Calculated properties

r2SCAN+rVV10 run on a 5-atom Pd cluster on bare monoclinic HfO2(-111), lowest form found, unreacted with the surface (remark: this method missed its lab check; this method wrongly makes the bulk metal magnetic) finished: E_f/atom, referenced to the bulk metal = 1.34 eV
r2SCAN+rVV10 run on a 4-atom Ir cluster on Si(111), with one CH3 on each top Si atom, lowest form found, unreacted with the surface (remark: this method missed its lab check) finished: E_f/atom, referenced to the bulk metal = 3.91 eV, average binding energy per atom of the supported cluster, free-atom reference (positive = bound) = 3.67 eV
RPBE run on Pd_3 cluster on the clean TiN(100) surface, lowest total energy among the structures sampled, no cluster-surface reaction (remark: the same calculation in r2SCAN+rVV10 missed its lab check; this method wrongly makes the bulk metal magnetic) finished: E_f/atom, referenced to the bulk metal = 0.87 eV
rev-vdW-DF2 run on 4-atom Ta cluster on a free-standing MoS2 monolayer with 1/16 of the top-layer S atoms removed, lowest total energy among the structures sampled, no cluster-surface reaction (remark: the same calculation in r2SCAN+rVV10 missed its lab check; rests on an intact structure that is metastable against reacting with the surface; the flat form isn't level) finished: E_f/atom, referenced to the bulk metal = 2.23 eV, average binding energy per atom of the supported cluster, free-atom reference (positive = bound) = 6.02 eV
r2SCAN+rVV10 run on Pd_5 on hydroxylated α-Al2O3(0001) (15.3 bridging OH nm⁻²), lowest total energy among the structures sampled, no cluster-surface reaction (remark: this method missed its lab check; this method wrongly makes the bulk metal magnetic) finished: E_f/atom, referenced to the bulk metal = 1.92 eV
r2SCAN+rVV10 run on cluster of 5 Co atoms on α-cristobalite SiO2(101) with 4.9 surface F per nm², lowest total energy among the structures sampled, no cluster-surface reaction (remark: this method missed its lab check; rests on an intact structure that is metastable against reacting with the surface; the reference is hcp Co, though this method puts fcc lower) finished: E_f/atom, referenced to the bulk metal = 2.51 eV
DFT-PBEsol run on Ru_2 cluster on the clean IrO2(110) surface, lowest total energy among the structures sampled, no cluster-surface reaction (remark: the same calculation in r2SCAN+rVV10 missed its lab check; the thin slab distorts) finished: E_f/atom, referenced to the bulk metal = 2.06 eV, average binding energy per atom of the supported cluster, free-atom reference (positive = bound) = 5.71 eV
r2SCAN+rVV10 run on Co ad-cluster of 4 atoms on Ag(111), lowest total energy among the structures sampled, no cluster-surface reaction (remark: this method missed its lab check; the reference is hcp Co, though this method puts fcc lower) finished: E_f/atom, referenced to the bulk metal = 1.69 eV
DFT-PBEsol run on Co ad-cluster of 5 atoms on Ti(0001), lowest total energy among the structures sampled, no cluster-surface reaction (remark: the same calculation in r2SCAN+rVV10 missed its lab check; a larger cell may hold a lower, longer shape; the program warned about an electronic state; the slab's magnetism may be an artefact; its magnetic state differs between methods) finished: E_f/atom, referenced to the bulk metal = -0.01 eV, average binding energy per atom of the supported cluster, free-atom reference (positive = bound) = 5.83 eV, energy required to break up into separate 3- and 2-atom clusters on the surface = 0.22 eV
r2SCAN+rVV10 run on 4-atom Cu cluster on the clean buckled-dimer Ge(100)-p(2×2) surface, lowest total energy among the structures sampled, no cluster-surface reaction (remark: this method missed its lab check) finished: E_f/atom, referenced to the bulk metal = 0.75 eV, average binding energy per atom of the supported cluster, free-atom reference (positive = bound) = 3.38 eV, energy required to break up into separate 2- and 2-atom clusters on the surface = -0.20 eV
rev-vdW-DF2 run on a 3-atom Ir cluster on bare InP(110), lowest form found, including any reaction with the surface (remark: the same calculation in r2SCAN+rVV10 missed its lab check; may include a change of the surface itself; an atom lies within the surface; it reacts with the surface, and a lower structure may well be missing) finished: E_f/atom, referenced to the bulk metal = 0.68 eV, average binding energy per atom of the supported cluster, free-atom reference (positive = bound) = 7.03 eV
DFT-PBEsol run on ruthenium cluster (n = 5) on a bare monoclinic-phase ZrO2(-111) substrate, lowest total energy among the structures sampled, no cluster-surface reaction (remark: the same calculation in r2SCAN+rVV10 missed its lab check) finished: E_f/atom, referenced to the bulk metal = 2.56 eV, average binding energy per atom of the supported cluster, free-atom reference (positive = bound) = 5.21 eV, energy required to break up into separate 3- and 2-atom clusters on the surface = 3.58 eV
r2SCAN+rVV10 run on Co_2 cluster on the clean RuO2(110) surface, lowest total energy among the structures sampled, no cluster-surface reaction (remark: this method missed its lab check; rests on an intact structure that is metastable against reacting with the surface; the slab's magnetism may be an artefact; the reference is hcp Co, though this method puts fcc lower) finished: E_f/atom, referenced to the bulk metal = 1.12 eV
rev-vdW-DF2 run on supported Ru_4 cluster on NH2- and NH-covered β-Si3N4(10-10) (4.5 and 4.5 per nm², respectively), lowest total energy among the structures sampled, no cluster-surface reaction (remark: the same calculation in r2SCAN+rVV10 missed its lab check; may include a change of the surface itself) finished: E_f/atom, referenced to the bulk metal = 3.04 eV, average binding energy per atom of the supported cluster, free-atom reference (positive = bound) = 4.12 eV, energy required to break up into separate 2- and 2-atom clusters on the surface = 4.37 eV
rev-vdW-DF2 run on cluster of 5 Ir atoms on a MoSe2 monolayer, lowest total energy among the structures sampled, no cluster-surface reaction (remark: the same calculation in r2SCAN+rVV10 missed its lab check) finished: E_f/atom, referenced to the bulk metal = 2.92 eV, average binding energy per atom of the supported cluster, free-atom reference (positive = bound) = 4.79 eV
RPBE run on a 6-atom Pd cluster on Co(0001), lowest form found, unreacted with the surface (remark: the same calculation in r2SCAN+rVV10 missed its lab check; a larger cell may hold a lower, longer shape; this method wrongly makes the bulk metal magnetic) finished: E_f/atom, referenced to the bulk metal = -0.03 eV
DFT-PBEsol run on 2-atom Rh cluster on bare Si0.5Ge0.5(100), with buckled dimers (p(2×2)), best structure found, including reacted configurations (remark: the same calculation in r2SCAN+rVV10 missed its lab check; an atom lies within the surface; it reacts with the surface, and a lower structure may well be missing) finished: E_f/atom, referenced to the bulk metal = 0.31 eV, average binding energy per atom of the supported cluster, free-atom reference (positive = bound) = 6.37 eV